compound	case	functional	remark	result
hydroxylated monoclinic HfO2(-111), with 2.3 terminal OH, 2.3 bridging OH and 2.3 H2O per nm²	C atom (bonded to 3 H and C; one of 4 alike) of intact adsorbed Hf(NEtMe)4, coverage 0.76 per nm²	r2SCAN ΔSCF on r2SCAN+rVV10 geometries	not checked against measurements; at best metastable, as a reacted form is lower; a bond of the surface opens	core-level C 1s binding-energy shift (relative to C bonded to 3 H and C in gaseous Hf(NEtMe)4) -0.49 eV; initial-state part of the C 1s shift (relative to C bonded to 3 H and C in gaseous Hf(NEtMe)4) 0.24 eV; final-state (screening) part of the C 1s shift (relative to C bonded to 3 H and C in gaseous Hf(NEtMe)4) -0.73 eV
Si3N4(0001) (β phase, OH: 6.0 nm⁻², NH: 6.0 nm⁻²)	C atom (bonded to 3 H and In; one of 3 alike) of intact adsorbed InMe3, areal coverage of 0.67 per square nanometer	PBEsol ΔSCF on r2SCAN+rVV10 geometries	not checked against measurements; the surface is metastable, as it has a lower form	core-level C 1s binding-energy shift (relative to C bonded to 3 H and In in gaseous InMe3) -0.63 eV
low-cristobalite SiO2 (101) facet carrying trimethylsilyloxy groups at 2.4/nm² and OH at 2.4/nm²	C atom (in a molecule with no bond to the surface; bonded to 2 O and C) of intact adsorbed EtCOOH, areal coverage of 0.61 per square nanometer	HSE06 ΔSCF on r2SCAN+rVV10 geometries	not checked against measurements; one of several forms of this termination; at best metastable, as a reacted form is lower; less sure, as electrons probably drifted into a level that the hole pulls down	core-level C 1s binding-energy shift (relative to C bonded to 2 O and C in gaseous EtCOOH) -0.99 eV
hydroxyl-terminated α-Al2O3(0001) at a bridging OH coverage of 15.3 nm⁻²	C atom (in C4H13AlN; bonded to 3 H and C) of the adsorbed product of the step O-H* + AlH3(NEtMe2) → O-AlH2(NEtMe2)* + H2, areal coverage of 0.73 per square nanometer	HSE06 ΔSCF on r2SCAN+rVV10 geometries	not checked against measurements; the product may have lower forms	core-level C 1s binding-energy shift (relative to C bonded to 3 H and C in gaseous AlH3(NEtMe2)) -1.50 eV